First-principles data

reaction W((CH3)3CN)(N(CH3)2)* → W(N(CH3)2)* + (CH3)3CN* on Si-terminated tetragonal WSi2(112)
functional: rev-vdW-DF2
W-N distance in the transition state (breaking bond): 2.20 Å
magnitude of the transition state's imaginary frequency (rigid slab): 116 cm-1
net Bader charge on the adsorbate in the transition state: -1.28 e
zero-point correction to the forward barrier: -0.04 eV